When ordered Cd0.25Zn0.75Se0.25S0.75 (#160) is calculated with HSEsol, the magnetic moment is 0.00 μ_B/atom.

When CdCa4O5 (#87) is calculated with HSE, the magnetic moment is 0.00 μ_B/atom.

When BeGeN2 (Pna21) is calculated with r²SCAN, the magnetic moment is 0.00 μ_B/atom.

When Nb8MgC6As4 (#10) is calculated with r²SCAN, the magnetic moment is 0.00 μ_B/atom.

We ran r²SCAN on LiY7Ir16O48 (Cm) and found that its magnetic moment is 0.00 μ_B/atom.

We ran GGA-PBEsol on SnMgNa2Se4 (#121) and found that its magnetic moment is 0.00 μ_B/atom.

We ran r²SCAN+rVV10 on Ge15P8Te3Br (#223) and found that its magnetic moment is 0.00 μ_B/atom.

We ran r²SCAN on W3AuMgN5 (#160) and found that its magnetic moment is 0.00 μ_B/atom.

We ran r²SCAN+rVV10 on Zn3Se2S (#44) and found that its magnetic moment is 0.00 μ_B/atom.

We ran r²SCAN+rVV10 on GaMg6LiTe8 (#216) and found that its magnetic moment is 0.00 μ_B/atom.

We ran r²SCAN on Ac3GeS2 (#71) and found that its magnetic moment is 0.00 μ_B/atom.

When ZnMg2O3 (#71) is calculated with r²SCAN, the magnetic moment is 0.00 μ_B/atom.

When Re5Al8 (I4/mmm) is calculated with r²SCAN (remark: the magnetic order is undecided), the magnetic moment is 0.07 μ_B/atom.

When Cr14GaTe28 (#147) is calculated with r²SCAN+rVV10 (remark: the magnetic order is undecided), the magnetic moment is 0.00 μ_B/atom.

We ran r²SCAN on Zn3Au3Pt10 (#51) and found that its magnetic moment is 0.00 μ_B/atom.

Experimentally, PtFe (L1_0, P4/mmm) has a saturation moment per atom of 1.7 μB (approximate value, magnetometry). We ran r²SCAN on PtFe (#141) and found that its magnetic moment is 1.81 μ_B/atom.

When WCo2N3 (#36) is calculated with r²SCAN, the magnetic moment is 0.34 μ_B/atom.

When Ni5Li2H3 (#139) is calculated with r²SCAN, the magnetic moment is 0.00 μ_B/atom.

We ran r²SCAN+rVV10 on V3In2Cl8 (#186) (remark: the magnetic order is undecided) and found that its magnetic moment is 0.00 μ_B/atom.

We ran r²SCAN on PtScP (#62) and found that its magnetic moment is 0.00 μ_B/atom.

When WIn6O12 (#148) is calculated with r²SCAN, the magnetic moment is 0.00 μ_B/atom.

We ran r²SCAN+D4 on La6SiTe5 (#164) and found that its magnetic moment is 0.00 μ_B/atom.

When CaTi3O7 (Pnma) is calculated with r²SCAN, the magnetic moment is 0.00 μ_B/atom.

When NaSn2I5 (Cmcm) is calculated with r²SCAN, the magnetic moment is 0.00 μ_B/atom.